Simulation summary

ordered In0.4Al0.6P0.6As0.4 [R3m]; revPBE+D3(BJ); hole effective mass mh* harmonically averaged over directions 0.252 m_0
SeS [P2]; PBE+D3(BJ); hole effective mass mh* harmonically averaged over directions 0.559 m_0
MgZn2Cd3O6 [C2]; DFT-PBE; hole effective mass mh* harmonically averaged over directions 0.220 m_0; energy relative to the composition-weighted average of MgZn5O6 and MgCd5O6 in their C2 forms 18.82 meV/atom
half-Heusler HfNiSi; DFT-PBE; hole effective mass mh* harmonically averaged over directions 0.676 m_0
SrBiSbO6 [P312]; PBEsol+D3(BJ) (remark: doubtful); hole effective mass mh* harmonically averaged over directions 3.425 m_0
ordered Ge0.5Sn0.25Si0.25O2 [Pmmm]; PBE+D3; hole effective mass mh* harmonically averaged over directions 1.628 m_0; Hill-averaged shear modulus GH 120.2 GPa; Young's modulus (Voigt–Reuss–Hill average) 301.2 GPa
CdAlGaS4 [I-4]; DFT-PBEsol; hole effective mass mh* harmonically averaged over directions 0.483 m_0; Hill-averaged shear modulus GH 22.78 GPa; Young's modulus (Voigt–Reuss–Hill average) 57.77 GPa; elastic modulus C11 61.61 GPa; elastic modulus C12 27.64 GPa; elastic modulus C13 34.58 GPa
Ca3SSe2 [P-6m2]; r2SCAN+rVV10; hole effective mass mh* harmonically averaged over directions 0.622 m_0
Li3GaAl2O6 [C2/m]; DFT (LDA) (remark: doubtful); hole effective mass mh* harmonically averaged over directions 1.103 m_0
CdMg2O3 [R3]; DFT-PBEsol (remark: doubtful); hole effective mass mh* harmonically averaged over directions 0.918 m_0
ordered Ba0.25Ca0.75TiO3 [Im-3m]; PBEsol+U (remark: doubtful); hole effective mass mh* harmonically averaged over directions 1.119 m_0
MoSSe [Imm2]; PBE+D3(BJ); hole effective mass mh* harmonically averaged over directions 0.824 m_0
ordered Si0.5Ge1.5COS [P1]; DFT (LDA) (remark: doubtful); hole effective mass mh* harmonically averaged over directions 1.860 m_0
Na4MoWO8 [F-43m]; LAK; hole effective mass mh* harmonically averaged over directions 8.228 m_0; energy relative to the composition-weighted average of Na2MoO4 and Na2WO4 in their Fd-3m forms -0.071 meV/atom
ordered In0.5Ga0.5N [Pmc2_1]; DFT-PBE; hole effective mass mh* harmonically averaged over directions 0.143 m_0
Cs6OBr3Cl [R-3c]; DFT-PBE (remark: doubtful); hole effective mass mh* harmonically averaged over directions 7.080 m_0
ordered In0.5Ga0.5S [P6_3mc]; r2SCAN+D4; hole effective mass mh* harmonically averaged over directions 0.417 m_0
SnGeSe2S2 [C2]; PBE+D3(BJ) (remark: doubtful); hole effective mass mh* harmonically averaged over directions 0.730 m_0
AgSbBr4 [P2/m]; DFT (LDA) (remark: doubtful); hole effective mass mh* harmonically averaged over directions 1.367 m_0
NaKHCl [I-4m2]; DFT-PBEsol; hole effective mass mh* harmonically averaged over directions 4.570 m_0; maximum zone-centre phonon frequency ω_max of the modelled cell 865.3 cm-1
ordered Mg0.5Zn0.5Si0.5Ge0.5O3 [R3]; DFT (LDA); hole effective mass mh* harmonically averaged over directions 3.140 m_0
Hf3Zr2S10 [C2/m]; vdW-DF-C09; hole effective mass mh* harmonically averaged over directions 0.613 m_0
Zr3S4Se2 [C2/m], sheet, 1 layer; PBE+D3(BJ); hole effective mass mh* harmonically averaged over directions 0.216 m_0
ordered Mg0.75Zn0.25Se0.75Te0.25 [P1]; DFT (LDA) (remark: doubtful); hole effective mass mh* harmonically averaged over directions 0.437 m_0
ordered ZrSn0.5Ge0.5O4 [I-42m]; DFT-PBEsol; hole effective mass mh* harmonically averaged over directions 2.028 m_0; maximum zone-centre phonon frequency ω_max of the modelled cell 706.6 cm-1
ordered LiTa0.5Nb0.5O3 [R-3]; revPBE; hole effective mass mh* harmonically averaged over directions 1.886 m_0
Zn4Si3GeN8 [P1]; PBE+D3(BJ); hole effective mass mh* harmonically averaged over directions 1.600 m_0
HfZrBr8 [P2]; rev-vdW-DF2 (remark: doubtful); hole effective mass mh* harmonically averaged over directions 1.248 m_0
Hf3S4Se2 [C2/m], sheet, 2 layers thick; rev-vdW-DF2; hole effective mass mh* harmonically averaged over directions 0.222 m_0
CsKMg2F6 [Fm-3m]; PBE+D3; hole effective mass mh* harmonically averaged over directions 1.254 m_0
Ge2NBr [Pmn2_1]; DFT-r2SCAN (remark: doubtful); hole effective mass mh* harmonically averaged over directions 0.995 m_0
ordered W0.5Mo0.5S0.5Te1.5 [Imm2]; SCAN; hole effective mass mh* harmonically averaged over directions 0.596 m_0